Calculations on the oxygen vacancy with added nitrogen near the interface between GeO$_{2}$ and (001) germanium (0.4 Å into the a-GeO$_{2}$ from interface 1) with HISS (remark: one site in one model; a metastable level in HSE06; the same calculation in HSE06 missed its lab check) yield a (+1/0) charge transition level above the Ge VBM of 0.19 eV and a (0/-1) charge transition level above the Ge VBM of 0.14 eV.